Compound & Space group & Functional & Remark & Result \\
\hline
BeCu$_2$PbSe$_4$ & I$\bar{4}$2m, tetragonal & PBEsol & - & formation energy -0.32 eV per atom \\
Au$_3$Sn & Fm$\bar{3}$m, cubic & BEEF-vdW & without LO-TO splitting & highest zone-center phonon 93 cm⁻¹ \\